{"formula": "Sn2ScIn", "sg": "Fm-3m", "xc": "DFT (PBE)", "cell volume per atom [Å³ per atom]": 25.9}
{"formula": "InGaAlAs3", "sg": "P3m1", "xc": "GFN1-xTB (tight binding)", "cell volume per atom [Å³ per atom]": 23.8}